Relaxed structures from a DFT study of the gas-phase protolysis Ir(OH)3F3 + H2O → Ir(OH)4F2 + HF

They can include metastable forms and fragments. Learned potentials proposed many of the starting structures.

A free molecule (2 F, 4 H, 1 Ir and 4 O atoms, quartet), relaxed in ωB97X-D3(BJ):
11
pbc="F F F"
Ir 0.014 0.037 0.115
F 0.381 1.775 0.783
F -1.844 0.366 0.369
O -0.196 0.743 -1.64
H -1.04 1.218 -1.694
O 1.863 -0.16 -0.075
H 2.288 0.666 0.22
O -0.263 -1.677 -0.591
H -0.335 -1.605 -1.559
O 0.019 -0.683 1.858
H -0.886 -0.68 2.213

A free molecule (2 F, 4 H, 1 Ir and 4 O atoms, doublet), relaxed in ωB97X-D3(BJ):
11
pbc="F F F"
Ir 0.038 -0.054 -0.048
F 0.319 1.884 0.064
F -1.389 -0.367 1.26
O -1.334 0.56 -1.118
H -1.233 1.527 -1.196
O 1.007 -0.096 1.522
H 0.389 -0.331 2.24
O -0.214 -1.847 -0.464
H -1.058 -2.124 -0.057
O 1.526 -0.012 -1.159
H 1.949 0.861 -1.044

The reactants' complex (3 F, 5 H, 1 Ir and 4 O atoms, quartet), relaxed in ωB97X-D3(BJ):
13
pbc="F F F"
Ir -0.444 -0.081 -0.719
F -2.069 0.115 0.235
F 0.105 -1.392 0.557
F -1.219 -1.497 -1.707
O -1.102 1.203 -1.902
H -1.98 1.486 -1.588
O 0.412 1.206 0.296
H 0.846 0.837 1.134
O 1.081 -0.339 -1.772
H 0.879 -1.036 -2.423
O 1.414 0.056 2.434
H 1.068 -0.813 2.167
H 1.008 0.252 3.288
